## 1L-BN/1L-PbI2
r²SCAN+rVV10 with HSE06 band edges results
remark: this method failed a lab check: barrier for holes
barrier height for holes going from PbI2 to BN: -0.0948 eV

## tetragonal WSi2(001) with a hexagonal NbN(10-10) overlayer
r²SCAN+rVV10 results
work of separation per unit area: 2.21 J m⁻²
minimum distance across the interface d_min: 1.85 Å
contact potential difference Φ(NbN) − Φ(WSi2): 1.02 eV